Simulation summary

[optB88-vdW] Bi1 Ni1 V1 (P63/mmc, #194) (remark: not the ground state): DOS within ~0.4 eV of EF = 1.074 states/eV per atom, spin polarization ratio near the Fermi energy = 16.66 %, maximum local spin moment = 1.079 μB
[r2SCAN] Co2 Fe5 Pt1 (R3m, #160), +1.5% (0001) biaxial strain: net magnetization = 2.35 μ_B/atom